Simulation summary

At the DFT-LDA level, γ′-Ni3Ti shows an enthalpy of formation of -0.52 eV/atom. Measurements on Ni3Ti (hexagonal, P63/mmc) find a formation enthalpy of -139.3 kJ/mol (298 K).